Computed values

gaseous SnF4(py), name: tetrafluoro(pyridine)tin; ωB97X-D3(BJ); Sn partial atomic charge (Hirshfeld): 0.80 e; q_Hirshfeld per F atom: -0.29 e; Hirshfeld charge on the pyridine ligand: 0.35 e
bare Ru(0001), reaction HfCp(NMe2)3 → Hf(C5H5)(NMe2)2* + NMe2* (HfCp(NMe2)3 = (cyclopentadienyl)tris(dimethylamido)hafnium) at a full inhibitor layer of CF3COOH (bound by CF3COOH → C2O2F3* + ½ H2; 6.3 per nm²), less one molecule per cell,, 1.57 nm² cell, gas at 10 Pa; transition-state theory on r²SCAN+rVV10 (remark: not checked against measurements; an unconfirmed saddle; the adsorbed precursor is ionized, so this holds only at about one per cell; the inhibitors move aside, over an unknown barrier; the product can fall back, so it assumes a further step that takes 1 s; with estimated vibrations); log10 of the net rate per site in s⁻¹ at 150 °C, ignoring competing reactions: -27.3; log10 of the net rate per site in s⁻¹ at 250 °C, ignoring competing reactions: -26.0; log10 of the net rate per site in s⁻¹ at 350 °C, ignoring competing reactions: -25.1
otherwise H-covered Si(111), band of the symmetric Ge-H stretch of GeH3 bonded to Si (one mode per cell) at the reacting site after the step GeH4(g) → GeH3* + H* (at two neighbouring top atoms (bare Si and bare Si)), 1.2 nm² cell; r²SCAN+rVV10 (remark: the product may have lower forms); bond length averaged over the stretching bonds: 1.530 angstrom; longitudinal Cartesian force constant between the bonded atoms: 15.6 eV/Å²
CpH* on CoAl(110) (Al/Co termination); rev-vdW-DF2 (remark: this method missed its lab check on binding energies); adsorption free energy in the harmonic approximation at 200 °C and 10 Pa: -0.61 eV; adsorption free energy in the harmonic approximation at 300 °C and 10 Pa: -0.33 eV; adsorption free energy in the harmonic approximation at 400 °C and 10 Pa: -0.04 eV